At the rev-vdW-DF2 level, on Mo(111), the step Mo((CH3)3CN)(a) → Mo(a) + (CH3)3CN(a) (remark: this method puts whole depositions too far uphill) shows a reaction energy E_rxn, non-interacting separate adsorbates of 0.26 eV.
According to rev-vdW-DF2, CH2CH* + O* → C2H2* + OH* on Ru(0001) (remark: not checked against measurements) has a reaction energy E_rxn, non-interacting separate adsorbates of 0.18 eV.